Relaxed structures from a DFT study of an N vacancy near the interface of SiO2 on the polar faces of GaN

They can include metastable forms and reference structures, such as a clean host or a free molecule. Learned potentials proposed many of the starting structures, and made any amorphous part.

A periodic cell (Ga79H6N74O73Si33, net moment 1 μB), relaxed in HSE06:
265
Lattice="11.4786 0 0 -0.4415 11.4701 0 0.483 -0.349 25.1699" pbc="T T T"
N 8.391 7.271 0.51
N 2.333 8.853 0.457
N 9.348 4.223 0.687
N 6.232 4.856 0.735
N 3.128 5.71 0.691
N 0.08 6.509 0.706
N 4.563 11.25 0.716
N 10.705 9.59 0.826
N 1.866 0.476 0.858
N 10.29 1.217 0.912
N 7.184 1.95 0.915
N 0.966 3.478 0.86
N 7.716 10.404 0.861
N 4.071 2.757 0.985
Ga 4.971 6.252 1.237
Ga 4.109 9.437 1.169
Ga 7.972 5.469 1.251
Ga 1.855 7.072 1.262
Ga 10.217 7.765 1.251
Ga 1.03 10.098 1.321
Ga 6.76 0.157 1.446
Ga 3.664 0.948 1.421
Ga 8.958 2.471 1.436
Ga 11.09 4.766 1.358
Ga 7.124 8.62 1.403
Ga 0.536 1.718 1.507
Ga 5.848 3.196 1.541
Ga 2.716 4.011 1.456
Ga 9.45 10.918 1.502
N 8.044 5.525 3.245
N 4.971 6.291 3.231
N 1.881 7.066 3.241
N 10.241 7.798 3.24
N 4.093 9.334 3.195
N 11.127 4.747 3.317
N 1.014 10.089 3.282
N 6.751 0.149 3.386
N 3.654 0.917 3.376
N 0.568 1.699 3.426
N 8.937 2.465 3.39
N 5.846 3.213 3.449
N 2.746 4 3.382
N 7.207 8.572 3.351
N 9.414 10.872 3.425
Ga 6.29 5.035 3.946
Ga 3.215 5.8 3.92
Ga 0.108 6.543 3.899
Ga 8.508 7.276 3.949
Ga 5.41 8.065 3.9
Ga 2.345 8.832 3.914
Ga 10.734 9.559 3.948
Ga 1.888 0.394 3.982
Ga 10.274 1.197 4.029
Ga 7.179 1.936 4.025
Ga 4.064 2.71 4.023
Ga 0.979 3.498 4.001
Ga 9.355 4.268 3.959
Ga 7.64 10.349 4.007
Ga 4.535 11.098 3.963
N 1.881 0.395 5.93
N 0.984 3.48 5.931
N 9.359 4.263 5.911
N 6.29 5.026 5.905
N 3.224 5.782 5.875
N 0.119 6.538 5.873
N 8.503 7.288 5.909
N 5.415 8.064 5.884
N 2.345 8.844 5.881
N 10.74 9.571 5.901
N 4.536 11.103 5.927
N 10.276 1.182 5.974
N 7.164 1.938 5.956
N 4.065 2.712 5.966
N 7.632 10.346 5.952
Ga 8.931 2.471 6.539
Ga 11.135 4.75 6.527
Ga 1.901 7.053 6.492
Ga 10.265 7.805 6.538
Ga 6.745 0.149 6.572
Ga 3.641 0.907 6.556
Ga 0.584 1.69 6.569
Ga 5.848 3.243 6.551
Ga 2.739 4.018 6.55
Ga 8.039 5.523 6.585
Ga 4.974 6.289 6.562
Ga 7.178 8.559 6.561
Ga 4.105 9.322 6.567
Ga 1.009 10.091 6.572
Ga 9.413 10.836 6.553
N 1.923 7.055 8.423
N 6.757 0.15 8.527
N 3.636 0.911 8.507
N 0.601 1.678 8.525
N 8.915 2.464 8.465
N 5.838 3.243 8.499
N 2.711 4.023 8.492
N 11.133 4.726 8.471
N 8.023 5.517 8.55
N 4.982 6.282 8.527
N 10.258 7.808 8.491
N 7.19 8.565 8.529
N 4.121 9.323 8.544
N 1.011 10.099 8.548
N 9.433 10.82 8.499
Ga 10.262 1.184 9.012
Ga 0.155 6.53 8.994
Ga 7.157 1.961 9.126
Ga 4.043 2.74 9.055
Ga 9.364 4.232 9.124
Ga 2.328 8.803 9.137
Ga 4.539 11.141 9.12
Ga 1.901 0.403 9.224
Ga 0.969 3.471 9.181
Ga 6.257 4.996 9.236
Ga 3.209 5.783 9.17
Ga 8.505 7.291 9.189
Ga 5.455 8.033 9.197
Ga 10.745 9.552 9.206
Ga 7.668 10.35 9.157
N 10.229 1.193 10.887
N 3.983 2.766 10.941
N 0.218 6.529 10.86
N 7.119 1.966 11.074
N 9.351 4.215 11.061
N 3.223 5.774 11.095
N 2.368 8.808 11.087
N 7.738 10.377 11.103
N 4.529 11.157 11.103
N 0.892 3.438 11.203
N 6.212 4.963 11.248
N 8.505 7.276 11.167
N 5.48 8.058 11.219
N 10.788 9.494 11.246
N 1.925 0.411 11.282
Ga 4.124 9.347 11.46
Ga 11.098 4.851 11.595
Ga 6.796 0.167 11.684
Ga 3.742 1.055 11.725
Ga 0.431 1.581 11.693
Ga 8.917 2.424 11.655
Ga 5.713 3.127 11.717
Ga 10.343 7.603 11.658
Ga 9.535 10.916 11.664
Ga 2.711 4.006 11.782
Ga 8.015 5.457 11.765
Ga 1.889 7.006 11.774
Ga 7.268 8.628 11.868
Ga 1.092 10.039 11.924
Ga 4.91 6.273 11.953
O 10.623 6.047 13.048
O 10.969 0.347 13.168
O 4.867 2.062 13.205
H 2.724 3.936 13.312
H 1.668 6.932 13.287
O 6.659 -0.141 13.428
O 8.955 2.007 13.418
O 8.187 5.307 13.555
O 7.413 8.96 13.657
O 1.469 9.76 13.671
O 4.796 6.363 13.781
Si 9.836 0.942 14.236
Si 9.605 5.579 14.238
Si 7.089 10.375 14.377
O 8.514 11.132 14.72
Si 4.948 2.419 14.812
O 6.057 3.621 14.89
O 3.165 8.057 14.899
Si 2.385 9.47 14.948
O 10.147 4.255 14.963
O 3.55 10.612 14.963
Si 3.937 6.657 15.115
O 2.823 5.475 15.326
O 9.62 6.82 15.277
O 3.507 2.911 15.352
O 10.589 1.685 15.455
O 5.41 1.182 15.73
O 0.981 3.502 15.689
O 6.125 10.246 15.685
Si 10.893 3.207 15.933
Si 2.489 4.021 15.944
O 7.373 5.826 16.039
Si 4.75 11.059 15.959
Si 6.777 4.301 16.173
O 1.546 9.515 16.316
Si 8.523 6.927 16.444
O 4.793 6.769 16.531
O 7.904 3.287 16.713
O 8.197 8.503 16.675
O 10.524 9.82 16.875
O 5.626 4.433 17.309
O 10.349 3.342 17.469
O 2.599 4.124 17.53
Si 0.515 9.537 17.53
Si 9.041 9.624 17.501
O 4.279 10.75 17.473
O 8.143 10.957 17.684
Si 5.278 5.927 17.852
O 9.121 6.447 17.868
Si 8.823 3.195 18.05
O 0.552 8.12 18.339
O 0.938 10.74 18.546
O 6.609 6.418 18.686
O 8.575 1.809 18.821
Si 2.769 4.846 18.945
O 4.072 5.815 18.915
Si 4.907 -0.221 18.995
Si 8.034 0.301 18.988
O 9.391 9.185 19.024
O 8.363 4.35 19.1
Si 8.141 5.957 19.064
O 6.446 0.23 19.151
O 4.013 1.115 19.212
O 1.485 5.768 19.292
Si 1.005 7.272 19.649
O 2.983 3.616 19.954
O 4.053 10.021 20
Si 1.231 -0.168 20.064
O 1.686 1.374 20.25
Si 3.175 2.047 20.246
O 2.273 8.034 20.298
O 8.186 11.086 20.338
Si 9.459 10.101 20.364
O 8.604 6.618 20.454
O 10.734 11.08 20.491
O 11.231 7.118 20.693
Si 2.909 9.366 20.96
O 1.727 10.461 21.072
Si 9.757 7.363 21.313
O 9.49 8.951 21.48
O 4.038 2.063 21.607
O 5.28 -0.125 22.468
O 3.337 8.938 22.482
Si 4.83 1.381 22.815
O 9.588 6.797 22.848
O 6.049 2.162 23.537
O 10.986 4.644 23.51
O 2.243 4.915 23.541
O 1.205 7.618 23.502
O 9.778 2.245 23.62
O 4.883 4.407 23.56
O 8.306 4.383 23.603
O 6.911 6.607 23.645
O 1.099 1.134 23.724
O 4.146 6.819 23.667
O 7.692 -0.297 23.803
Si 2.363 8.674 23.787
O 8.186 8.692 23.776
O 9.851 10.674 23.832
Ga 0.744 5.887 23.919
Si 8.451 7.127 23.95
O 1.713 10.176 23.889
O 3.66 1.075 23.953
Si 9.748 3.789 24.03
Ga 6.578 3.915 23.972
Ga 5.53 10.652 23.962
Ga 10.835 0.903 24.112
Si 3.681 5.288 24.071
Si 2.307 0.265 24.268
Si 5.574 7.235 24.335
Si 8.397 10.189 24.266
O 5.492 8.835 24.435
H 1.479 3.084 25.008
H 11.133 9.365 24.982
H 7.622 1.548 25.063
H 4.599 2.4 25.139

A periodic cell (Ga79H6N74O73Si33, charge -1), relaxed in HSE06:
265
Lattice="11.4786 0 0 -0.4415 11.4701 0 0.483 -0.349 25.1699" pbc="T T T"
N 8.336 7.294 0.517
N 2.465 8.781 0.546
N 9.354 4.226 0.684
N 6.237 4.844 0.732
N 3.095 5.661 0.701
N 0.078 6.504 0.728
N 4.595 11.213 0.715
N 10.759 9.573 0.823
N 1.895 0.432 0.866
N 10.318 1.208 0.909
N 7.203 1.957 0.916
N 0.968 3.448 0.863
N 7.756 10.431 0.874
N 4.085 2.721 1.002
Ga 4.951 6.247 1.149
Ga 7.972 5.487 1.24
Ga 10.188 7.766 1.242
Ga 1.87 7.063 1.299
Ga 4.359 9.342 1.265
Ga 1.126 10.028 1.304
Ga 6.779 0.161 1.438
Ga 3.698 0.892 1.425
Ga 8.982 2.465 1.425
Ga 11.1 4.755 1.36
Ga 6.939 8.706 1.424
Ga 0.57 1.678 1.498
Ga 5.859 3.19 1.538
Ga 2.721 3.968 1.464
Ga 9.49 10.898 1.494
N 8.053 5.524 3.243
N 4.977 6.301 3.2
N 10.248 7.792 3.243
N 11.137 4.736 3.323
N 1.887 7.054 3.276
N 4.096 9.344 3.315
N 1.029 10.074 3.29
N 6.762 0.151 3.394
N 3.671 0.908 3.39
N 0.587 1.688 3.426
N 8.953 2.461 3.387
N 2.757 3.99 3.392
N 7.217 8.576 3.388
N 9.433 10.867 3.427
N 5.858 3.213 3.452
Ga 6.291 5.045 3.923
Ga 3.234 5.796 3.911
Ga 0.112 6.537 3.898
Ga 8.51 7.284 3.939
Ga 5.42 8.066 3.92
Ga 2.356 8.828 3.938
Ga 10.75 9.552 3.939
Ga 1.903 0.376 3.977
Ga 10.29 1.191 4.019
Ga 7.192 1.934 4.018
Ga 4.077 2.7 4.018
Ga 0.989 3.488 3.998
Ga 9.36 4.266 3.951
Ga 7.654 10.347 4.004
Ga 4.55 11.095 3.992
N 1.889 0.391 5.936
N 0.991 3.476 5.934
N 9.365 4.26 5.911
N 6.296 5.026 5.899
N 3.235 5.778 5.878
N 0.123 6.533 5.882
N 8.512 7.284 5.916
N 5.425 8.054 5.915
N 2.345 8.838 5.915
N 10.747 9.567 5.906
N 10.285 1.18 5.975
N 7.174 1.94 5.958
N 4.074 2.71 5.97
N 7.641 10.349 5.962
N 4.548 11.109 5.962
Ga 8.94 2.47 6.532
Ga 5.857 3.244 6.54
Ga 2.747 4.016 6.542
Ga 11.14 4.747 6.522
Ga 1.907 7.045 6.492
Ga 10.271 7.801 6.535
Ga 9.422 10.834 6.547
Ga 6.758 0.151 6.575
Ga 3.647 0.907 6.558
Ga 0.593 1.686 6.563
Ga 8.043 5.522 6.575
Ga 4.982 6.284 6.565
Ga 7.189 8.558 6.556
Ga 4.112 9.318 6.567
Ga 1.013 10.087 6.574
N 1.927 7.049 8.431
N 6.765 0.152 8.536
N 3.638 0.912 8.515
N 0.605 1.678 8.527
N 8.921 2.464 8.465
N 5.843 3.243 8.498
N 2.714 4.023 8.491
N 11.136 4.725 8.473
N 4.986 6.277 8.536
N 10.263 7.807 8.496
N 7.197 8.565 8.535
N 9.439 10.821 8.502
N 8.026 5.515 8.551
N 4.125 9.322 8.558
N 1.014 10.099 8.558
Ga 10.267 1.184 9.008
Ga 4.047 2.741 9.047
Ga 0.158 6.528 8.993
Ga 7.162 1.963 9.12
Ga 9.368 4.232 9.119
Ga 2.33 8.8 9.133
Ga 4.544 11.142 9.112
Ga 1.903 0.402 9.219
Ga 0.974 3.471 9.172
Ga 6.262 4.995 9.233
Ga 3.213 5.781 9.17
Ga 8.509 7.29 9.183
Ga 5.462 8.031 9.192
Ga 10.747 9.552 9.202
Ga 7.674 10.349 9.153
N 10.23 1.194 10.888
N 3.984 2.769 10.936
N 0.218 6.529 10.863
N 7.121 1.969 11.073
N 9.352 4.216 11.062
N 3.224 5.774 11.097
N 2.368 8.808 11.09
N 7.74 10.378 11.105
N 4.53 11.16 11.101
N 0.894 3.44 11.202
N 8.506 7.276 11.169
N 5.481 8.057 11.222
N 10.787 9.495 11.246
N 1.925 0.412 11.286
N 6.213 4.965 11.252
Ga 4.126 9.348 11.447
Ga 11.098 4.852 11.593
Ga 6.796 0.169 11.676
Ga 3.741 1.056 11.713
Ga 0.434 1.586 11.684
Ga 8.918 2.425 11.652
Ga 5.713 3.13 11.709
Ga 10.343 7.607 11.651
Ga 9.536 10.918 11.662
Ga 2.713 4.007 11.778
Ga 8.016 5.458 11.762
Ga 1.89 7.007 11.774
Ga 7.269 8.629 11.864
Ga 1.09 10.039 11.92
Ga 4.909 6.276 11.954
O 10.622 6.046 13.053
O 10.957 0.342 13.173
O 4.863 2.072 13.199
H 2.723 3.935 13.309
H 1.672 6.934 13.287
O 6.653 -0.136 13.421
O 8.949 2.009 13.418
O 8.181 5.312 13.555
O 7.406 8.961 13.656
O 1.441 9.751 13.672
O 4.776 6.375 13.786
Si 9.825 0.941 14.235
Si 9.599 5.582 14.237
Si 7.077 10.378 14.372
O 8.498 11.137 14.727
Si 4.939 2.431 14.801
O 6.039 3.639 14.886
O 3.143 8.063 14.918
Si 2.363 9.477 14.947
O 3.53 10.619 14.94
O 10.138 4.256 14.963
Si 3.916 6.662 15.12
O 3.496 2.914 15.346
O 2.804 5.476 15.327
O 9.608 6.819 15.283
O 10.575 1.685 15.458
O 5.405 1.19 15.71
O 0.968 3.498 15.69
O 6.102 10.246 15.672
Si 10.88 3.207 15.932
Si 2.476 4.02 15.943
Si 4.731 11.069 15.936
O 7.348 5.842 16.033
Si 6.759 4.317 16.17
O 1.525 9.539 16.315
Si 8.504 6.936 16.442
O 4.766 6.769 16.54
O 7.891 3.305 16.704
O 8.18 8.513 16.664
O 10.496 9.846 16.855
O 5.609 4.437 17.309
O 4.246 10.78 17.444
O 10.333 3.349 17.467
O 2.589 4.118 17.529
Si 0.48 9.538 17.52
Si 9.017 9.643 17.487
O 8.11 10.97 17.666
Si 5.249 5.925 17.861
O 9.09 6.456 17.869
Si 8.805 3.206 18.045
O 0.481 8.098 18.285
O 0.904 10.717 18.56
O 6.58 6.419 18.692
O 8.554 1.817 18.806
Si 2.731 4.845 18.946
O 4.041 5.806 18.921
Si 4.872 -0.191 18.968
Si 8.004 0.312 18.973
O 9.368 9.206 19.009
O 6.415 0.255 19.121
O 8.341 4.356 19.094
Si 8.115 5.964 19.07
O 3.987 1.151 19.188
O 1.439 5.767 19.264
Si 0.952 7.275 19.611
O 4.011 10.047 19.947
O 2.927 3.62 19.962
Si 1.206 -0.183 20.08
O 1.663 1.36 20.245
Si 3.144 2.05 20.25
O 2.23 8.057 20.196
O 8.152 11.096 20.32
Si 9.426 10.111 20.359
O 8.579 6.62 20.456
O 10.702 11.086 20.494
O 11.194 7.134 20.675
Si 2.889 9.353 20.913
O 1.702 10.444 21.08
Si 9.726 7.37 21.325
O 9.447 8.959 21.466
O 4.009 2.062 21.603
O 3.402 8.857 22.352
O 5.305 -0.092 22.466
Si 4.818 1.395 22.818
O 9.557 6.826 22.858
O 5.986 2.256 23.523
O 4.939 4.638 23.522
O 10.972 4.687 23.499
O 1.309 7.581 23.529
O 9.873 2.251 23.61
O 8.316 4.342 23.581
O 2.219 4.826 23.558
O 6.892 6.615 23.586
O 1.141 0.929 23.674
O 3.93 6.905 23.705
O 7.682 -0.271 23.832
Si 2.619 8.488 23.788
O 8.151 8.723 23.778
O 9.842 10.667 23.813
Ga 0.758 5.885 23.944
O 2.017 10.056 23.937
O 3.67 1.087 23.966
Si 9.767 3.79 24.026
Ga 6.575 3.972 23.973
Si 8.406 7.161 23.959
Ga 5.525 10.619 23.956
Ga 10.881 0.871 24.113
Si 3.623 5.298 24.095
O 5.431 8.799 24.209
Si 2.388 0.152 24.27
Si 5.509 7.203 24.276
Si 8.391 10.21 24.286
H 1.501 3.08 25.012
H 11.193 9.336 24.977
H 7.635 1.548 25.065
H 4.616 2.35 25.157

A periodic cell (Ga79H6N74O73Si33, charge -1), relaxed in HSE06:
265
Lattice="11.4786 0 0 -0.4415 11.4701 0 0.483 -0.349 25.1699" pbc="T T T"
N 8.414 7.264 0.512
N 2.365 8.792 0.59
N 9.383 4.217 0.699
N 6.244 4.916 0.745
N 3.264 5.802 0.731
N 0.125 6.497 0.753
N 10.733 9.581 0.821
N 4.561 11.089 0.84
N 1.91 0.447 0.863
N 10.341 1.221 0.903
N 7.196 1.941 0.887
N 1.03 3.491 0.851
N 7.723 10.396 0.875
N 4.109 2.723 0.976
O 5.459 8.057 1.05
Ga 8.011 5.47 1.254
Ga 1.887 7.074 1.347
Ga 10.252 7.758 1.251
Ga 4.084 9.357 1.314
Ga 1.078 10.064 1.312
Ga 6.713 0.128 1.384
Ga 3.729 0.872 1.419
Ga 8.978 2.449 1.414
Ga 2.793 4.03 1.419
Ga 11.128 4.752 1.37
Ga 5.026 6.244 1.387
Ga 7.23 8.602 1.392
Ga 0.605 1.705 1.483
Ga 5.879 3.204 1.51
Ga 9.475 10.916 1.479
N 11.149 4.735 3.33
N 8.064 5.518 3.258
N 4.995 6.263 3.344
N 1.896 7.046 3.315
N 10.256 7.791 3.253
N 7.218 8.566 3.34
N 4.091 9.313 3.337
N 1.027 10.079 3.303
N 6.771 0.145 3.383
N 3.666 0.921 3.405
N 0.592 1.696 3.416
N 8.955 2.457 3.378
N 5.873 3.209 3.436
N 2.775 4.003 3.366
N 9.433 10.867 3.415
Ga 0.116 6.533 3.919
Ga 5.427 8.061 3.944
Ga 10.75 9.559 3.947
Ga 1.906 0.386 3.981
Ga 10.296 1.193 4.009
Ga 7.195 1.918 4.008
Ga 4.087 2.704 4.011
Ga 1.011 3.488 3.989
Ga 9.375 4.254 3.955
Ga 6.322 5.009 3.983
Ga 3.228 5.783 3.971
Ga 8.518 7.277 3.954
Ga 2.346 8.828 3.97
Ga 7.651 10.351 3.989
Ga 4.552 11.096 3.963
N 1.888 0.391 5.942
N 1.001 3.475 5.93
N 9.373 4.256 5.915
N 6.311 5.013 5.938
N 3.232 5.774 5.92
N 0.123 6.532 5.897
N 8.512 7.284 5.921
N 5.436 8.056 5.93
N 2.343 8.837 5.937
N 10.746 9.567 5.911
N 10.288 1.179 5.968
N 7.177 1.935 5.954
N 4.08 2.714 5.97
N 7.644 10.339 5.951
N 4.549 11.104 5.951
Ga 3.652 0.906 6.549
Ga 8.941 2.464 6.533
Ga 11.148 4.74 6.529
Ga 1.905 7.045 6.517
Ga 10.273 7.803 6.545
Ga 9.42 10.835 6.547
Ga 6.758 0.144 6.566
Ga 0.594 1.687 6.564
Ga 5.862 3.23 6.558
Ga 2.751 4.007 6.562
Ga 8.057 5.518 6.594
Ga 4.99 6.281 6.58
Ga 7.194 8.559 6.575
Ga 4.116 9.322 6.574
Ga 1.011 10.092 6.585
N 1.925 7.049 8.45
N 6.766 0.148 8.531
N 3.639 0.91 8.511
N 0.604 1.679 8.529
N 8.922 2.462 8.468
N 5.844 3.238 8.511
N 2.714 4.019 8.506
N 11.138 4.722 8.48
N 4.989 6.277 8.548
N 10.262 7.806 8.504
N 7.2 8.564 8.548
N 9.437 10.821 8.503
N 8.032 5.515 8.565
N 4.126 9.32 8.564
N 1.012 10.099 8.567
Ga 10.267 1.182 9.013
Ga 0.155 6.526 9.005
Ga 7.164 1.957 9.125
Ga 4.047 2.736 9.056
Ga 9.371 4.227 9.129
Ga 2.331 8.802 9.143
Ga 4.545 11.142 9.114
Ga 1.905 0.404 9.222
Ga 0.973 3.469 9.184
Ga 6.263 4.992 9.242
Ga 3.214 5.779 9.18
Ga 8.511 7.29 9.199
Ga 5.461 8.031 9.204
Ga 10.745 9.552 9.209
Ga 7.674 10.35 9.162
N 10.229 1.193 10.893
N 3.98 2.769 10.941
N 0.214 6.528 10.873
N 7.12 1.966 11.076
N 9.351 4.214 11.07
N 3.222 5.774 11.106
N 2.368 8.808 11.098
N 7.738 10.377 11.113
N 4.528 11.161 11.102
N 0.891 3.44 11.211
N 8.504 7.277 11.181
N 5.479 8.057 11.232
N 1.923 0.413 11.29
N 6.21 4.965 11.26
N 10.783 9.494 11.25
Ga 4.125 9.35 11.457
Ga 11.096 4.851 11.606
Ga 6.793 0.168 11.683
Ga 3.74 1.056 11.72
Ga 0.432 1.585 11.69
Ga 8.916 2.423 11.659
Ga 5.712 3.128 11.712
Ga 10.341 7.607 11.665
Ga 9.533 10.917 11.673
Ga 2.711 4.006 11.786
Ga 8.014 5.457 11.769
Ga 1.888 7.007 11.782
Ga 7.265 8.629 11.877
Ga 1.086 10.039 11.921
Ga 4.904 6.276 11.965
O 10.618 6.047 13.063
O 10.943 0.335 13.182
O 4.86 2.072 13.196
H 2.718 3.941 13.316
H 1.666 6.929 13.295
O 6.635 -0.146 13.425
O 8.937 2.004 13.423
O 8.176 5.31 13.56
O 7.391 8.958 13.669
O 1.423 9.746 13.672
O 4.755 6.379 13.795
Si 9.81 0.936 14.244
Si 9.592 5.582 14.247
Si 7.057 10.374 14.384
O 8.478 11.136 14.735
Si 4.93 2.439 14.797
O 6.028 3.647 14.881
O 3.118 8.064 14.932
Si 2.349 9.484 14.947
O 3.519 10.623 14.923
O 10.129 4.255 14.971
Si 3.896 6.664 15.132
O 3.483 2.913 15.336
O 2.79 5.474 15.346
O 9.596 6.821 15.289
O 10.561 1.683 15.464
O 5.402 1.198 15.698
O 0.956 3.494 15.699
O 6.077 10.249 15.682
Si 10.867 3.204 15.941
Si 4.708 11.082 15.932
Si 2.466 4.011 15.953
O 7.333 5.845 16.029
Si 6.743 4.321 16.171
O 1.508 9.569 16.31
Si 8.486 6.938 16.444
O 4.751 6.775 16.545
O 7.873 3.309 16.708
O 8.157 8.514 16.661
O 10.467 9.855 16.824
O 5.589 4.439 17.304
O 4.191 10.829 17.433
O 10.316 3.345 17.474
O 2.589 4.081 17.539
Si 0.447 9.558 17.501
Si 8.996 9.65 17.474
O 8.091 10.976 17.657
Si 5.226 5.925 17.865
O 9.069 6.458 17.87
Si 8.786 3.205 18.05
O 0.446 8.109 18.252
O 0.848 10.745 18.541
O 6.561 6.416 18.687
O 8.535 1.816 18.812
Si 2.707 4.836 18.946
O 4.014 5.801 18.916
Si 4.836 -0.159 18.963
Si 7.975 0.311 18.964
O 9.363 9.217 18.994
O 6.388 0.258 19.088
O 8.325 4.357 19.099
Si 8.092 5.965 19.07
O 3.976 1.187 19.227
O 1.404 5.762 19.215
Si 0.919 7.269 19.565
O 3.952 10.058 19.901
O 2.887 3.636 19.993
Si 1.158 -0.158 20.064
O 2.202 8.046 20.141
O 1.643 1.37 20.262
Si 3.126 2.07 20.303
Si 9.4 10.117 20.347
O 8.105 11.075 20.311
O 8.559 6.625 20.453
O 10.651 11.125 20.481
O 11.174 7.134 20.643
Si 2.827 9.358 20.848
O 1.629 10.424 21.046
Si 9.717 7.371 21.312
O 9.436 8.963 21.455
O 3.961 2.093 21.67
O 5.465 0.008 22.238
O 3.347 8.888 22.288
Si 5.621 7.534 22.73
Si 4.904 1.388 22.795
O 9.56 6.813 22.84
Ga 5.653 10.109 23.304
O 5 4.84 23.435
O 5.976 2.368 23.519
O 11.042 4.689 23.54
O 1.308 7.605 23.518
O 9.91 2.279 23.604
O 8.356 4.41 23.639
O 2.362 4.991 23.649
O 1.203 0.939 23.683
O 6.862 6.686 23.669
O 4.02 7.185 23.809
Si 2.647 8.474 23.778
O 8.222 8.71 23.81
O 9.825 10.71 23.84
O 7.169 11.129 23.81
Ga 6.571 4.097 23.94
Si 8.402 7.129 23.947
O 2.033 10.036 23.945
O 3.797 0.96 23.954
Si 9.806 3.812 24.041
Ga 0.814 5.912 23.96
Ga 10.929 0.894 24.099
Si 3.77 5.551 24.112
Si 2.452 0.135 24.262
Si 8.371 10.222 24.275
H 7.61 1.543 25.034
H 1.543 3.116 24.998
H 11.18 9.332 24.973
H 4.658 2.333 25.129
